{"formula": "pristine InP(110)", "case": "N atom (bonded to 3 H, and to In of the surface) of intact adsorbed NH3, adsorbed at an areal density of 0.68/nm²", "xc": "r2SCAN ΔSCF on r2SCAN+rVV10 geometries", "remark": "its lab check passed, but had no case like this", "N 1s core ionization energy (relative to the vacuum level of the surface with no adsorbate, calibrated using one experimental peak) [eV]": 405.14}
{"formula": "wurtzite GaN with 8.33% Be and 8.33% Ti on the cation sublattice", "case": "cell relaxed to zero stress, single Ga40Be4Ti4N48 SQS, lowest-energy polarization inversion path found with no imposed uniformity, 48 f.u.", "xc": "DFT-r2SCAN", "remark": "not checked against measurements", "switching barrier E_b [meV per formula unit]": 95.9}
{"formula": "4H-silicon carbide", "case": "silicon-on-carbon antisite defect neighboring a silicon-on-carbon antisite defect, 4H polytype, charge +1, spin 1/2, on the hexagonal site of C and the hexagonal site of C, about Cs symmetry, nucleus: Si with 4 Si at 2.17 to 2.22 Å, part of the defect and with the most spin, mean of 2 alike", "xc": "PBEsol on HSE06 geometries", "Voronoi spin population of the atom [electrons]": 0.157}
{"formula": "nitrogen at the coincidence-lattice interface of molybdenum (110) with the (0001) face of β-phase Si3N4", "case": "1 solute per 1.05 nm², 15:2 surface unit cell match, twist angle 19.5°, Si3N4 strain 3.6% and 1.5%", "xc": "RPBE", "remark": "the same calculation in r2SCAN missed its lab check; an idealized interface, with no sites tried inside the Si3N4; the fracture surfaces are metastable; the parted face has a broken bond, near which the guest sits; includes a transfer of charge that parted faces wouldn't have", "Rice-Wang ΔW_sep per solute, solute retained on the cleaved Si3N4 surface (< 0 embrittling) [eV]": 0.77}
{"formula": "cubic aluminum", "sg": "Fm-3m", "case": "randomly distributed substitutional Ti on Al sites, concentration of 2.9 per 100 host sites", "xc": "DFT-PBEsol", "closest Ti···Ti contact [angstrom]": 2.80, "closest Ti···Al contact [angstrom]": 2.76, "closest Al···Al contact [angstrom]": 2.72}
{"formula": "ordered Hf0.5Zr0.5O2", "sg": "Pc", "case": "aluminum substituting for zirconium neighboring tungsten substituting for hafnium, polar orthorhombic phase, Hf and Zr in alternate (001) planes, charge 0, spin 1/2, about C1 symmetry, nucleus: Hf with 7 O at 2.06 to 2.30 Å, 3.44 Å from the atom with the most spin", "xc": "DD-PBE0 on HSE06 geometries", "Voronoi spin population of the atom [electrons]": 0.004}
{"formula": "amorphous Ga-Zn-O with Ga:Zn = 1:5", "case": "O atom (bonded to 4 Zn; 2.99 Å from the defect) at an O vacancy with one H 2.1 Å away (charge -1; as H on metal; the missing O was bonded to 1 Ga and 2 Zn; the metals nearest to the vacant site are Ga at 1.4 Å, Zn at 1.7 Å, Zn at 1.7 Å, Zn at 2.9 Å and Ga at 3.2 Å)", "xc": "HSE06 on r2SCAN geometries", "remark": "such values missed their lab check; a learned potential made the glass; metals trap two of the electrons, and in HSE06 such forms are almost never as stable as charge +1", "¹⁷O NMR quadrupolar coupling parameter C_Q [MHz]": -1.73}
{"formula": "the reaction CH3C* → CH3* + C* on Al/Ru-terminated RuAl(110)", "xc": "r2SCAN+rVV10//rev-vdW-DF2", "remark": "the same calculation in rev-vdW-DF2 missed its lab check; the slab's lower magnetic state isn't used", "activation energy from the adsorbed reactant [eV]": 1.73}
{"formula": "amorphous In-Zn-O with In:Zn = 1:1", "case": "O atom (bonded to 1 In and 3 Zn; 3.17 Å from the defect) at an O vacancy (charge +2; the missing O was bonded to 1 In and 2 Zn; nearest metals Zn at 2.0 Å, Zn at 2.1 Å, In at 2.2 Å, Zn at 3.4 Å and Zn at 3.6 Å)", "xc": "HSE06 on r2SCAN geometries", "remark": "such values missed their lab check; a learned potential made the glass", "¹⁷O NMR quadrupolar coupling parameter C_Q [MHz]": -1.37}
{"formula": "one Ag adatom at the A step of Re(0001), the step with a square microfacet", "xc": "transition-state theory on PBEsol with r2SCAN+rVV10's prefactor", "remark": "the same calculation in r2SCAN+rVV10 missed its lab check on barriers; only a scale, as the barrier is under 3 kT", "per-path rate constant for adatom hopping on the terrace at 250 °C [s⁻¹]": 9.9e+10, "per-path rate constant for adatom hopping on the terrace at 400 °C [s⁻¹]": 1.8e+11}
{"formula": "gas-phase reaction Ru(acac)2(CO) + SiH3NHSiH3 → RuH(N(SiH3)2)(acac)2(CO)", "case": "second reactant: a molecular model of an imide bridge; surface modeled: silicon nitride; acac: acetylacetonate", "xc": "transition-state theory with Eckart tunneling on ωB97M-V//ωB97X-D3(BJ)", "remark": "not checked against measurements", "log10 of the fraction of collisions leading to reaction at 100 °C (high-pressure limit)": -23.9, "log10 of the fraction of collisions leading to reaction at 200 °C (high-pressure limit)": -20.3, "log10 of the fraction of collisions leading to reaction at 300 °C (high-pressure limit)": -17.9, "log10 of the fraction of collisions leading to reaction at 400 °C (high-pressure limit)": -16.2}
{"formula": "β-Si3N4(0001) with 6.0 NH2/nm² and 6.0 NH/nm²", "case": "band of the Si-N stretch of NH2 bonded to Hf and Si (the lower in wavenumber of 2 such; one mode per cell) at the reacting site after the step N-H* + N-Hf(NH2)3* → (N)2Hf(NH2)2* + NH3 (earlier: HfCl4 binds at N-H and loses Cl as HCl, then NH3 replaces the grafted group's Cl with NH2, releasing HCl (three times)), cell area 1.5 nm²", "xc": "DFT-PBEsol", "remark": "such values missed their lab check in r2SCAN+rVV10; the product may have lower forms", "ν̃_harm [cm⁻¹]": 753}
{"formula": "amorphous Ga-Zn-O with Ga:Zn = 1:1", "case": "Ga atom (with a share of the trapped electrons; neighbours O at 1.88, 1.91 and 1.92 Å; nearest metal Ga at 2.54 Å; 1.66 Å from the defect) at an O vacancy (charge 0; the missing O was bonded to 2 Ga and 1 Zn; nearest metals Ga at 1.5 Å, Ga at 1.7 Å, Zn at 2.5 Å, Ga at 3.5 Å and Ga at 3.8 Å)", "xc": "DFT-r2SCAN", "remark": "such values missed their lab check; a learned potential made the glass", "C_Q(⁷¹Ga) [MHz]": -14.4, "asymmetry parameter η of the electric field gradient tensor": 0.80}
{"formula": "hexafluoroacetylacetone (enol) adsorbed on hydroxylated bixbyite In2O3(111), with 3.4 bridging OH per nm²", "case": "coverage 0.56 per nm², reacted: split into C5HO2F6 (on In) and H (on O), 1 O-H bond opened", "xc": "rev-vdW-DF2//r2SCAN+rVV10", "remark": "not checked against measurements; other products may be lower", "reactive chemisorption energy, gas-phase reference (negative = exothermic) [eV]": -1.48}
{"formula": "amorphous In-Ga-Zn oxide (In:Ga:Zn = 2:1:1)", "case": "Ga atom (bonded to 5 O at 1.83 to 2.19 Å), defect-free, quenched sample 8", "xc": "HSE06 on r2SCAN geometries", "remark": "such values missed their lab check; a learned potential made the glass", "C_Q(⁷¹Ga) [MHz]": -20.6}
{"formula": "amorphous InGaZnO_x (In/Ga/Zn molar ratio 2/3/1)", "case": "O atom (neighbours Ga at 1.80 Å (which has 4 O), Ga at 1.85 Å (4 O), In at 2.28 Å (5 O); 3.38 Å from the defect) at an O vacancy (charge +2; the missing O was bonded to 1 In and 2 Ga; nearest metals Ga at 2.4 Å, In at 2.5 Å, Ga at 3.4 Å, In at 3.4 Å and Ga at 3.4 Å)", "xc": "r2SCAN with a full core hole", "remark": "such values missed their lab check; a learned potential made the glass; includes a lasting rearrangement of the glass", "O K-edge NEXAFS onset shift referenced to the same atom without the defect [eV]": 0.34, "shift in the center of gravity of the O K-edge absorption relative to the same atom without the defect [eV]": 0.25}